First-principles data

PBEsol on r2SCAN geometries predicts that the recoil ejection of H from the surface of Si(100)-(2×1), with one OH and one H on each dimer, and every OH on the same side of the row (outward normal impulse on an outermost hydrogen atom bound to 1 surface oxygen atom, 1.18 nm² simulation cell at 0 K) (remark: the same calculation in r2SCAN missed its lab check on differences between elements' cohesive energies) has a vertical dissociation energy for removing a neutral hydrogen atom at fixed geometry of 4.51 eV.
HSE06 on r2SCAN geometries gives the recoil ejection of GeH2 from the surface of Si0.5Ge0.5(100)-(2×1), with one H on each dimer atom, then modified (added HCl: 0.8 per nm²) (kick along the outward normal to the group GeH2 as a whole, which has 1 Ge-Si and 1 Ge-Ge bonds to the surface and whose Ge lies 1.76 Å below the highest atom, 1.22 nm² cell at 0 K) (remark: not checked against measurements) a neutral GeH2 removal energy at frozen geometry of 4.34 eV.
r2SCAN+rVV10 on r2SCAN geometries predicts that the recoil ejection of Cl from the surface of (111) surface of copper, initially bare, with 4.6 chlorine atoms added per square nanometer (outermost surface Cl, 3-fold coordinated to Cu, kicked straight out along the normal, lateral cell area 0.66 nm², 0 K) (remark: the same calculation in r2SCAN missed its lab check on differences between elements' cohesive energies) has a vertical dissociation energy for removing a neutral chlorine atom at fixed geometry of 3.64 eV.
r2SCAN+rVV10 on r2SCAN geometries predicts that the recoil ejection of Cl from the surface of initially clean TiN(100) with 8.4 Cl atoms added per nm² (outward normal impulse on an outermost chlorine atom bound to 1 surface titanium atom, 0.71 nm² simulation cell at 0 K) (remark: not checked against measurements) has a vertical dissociation energy for removing a neutral chlorine atom at fixed geometry of 3.79 eV.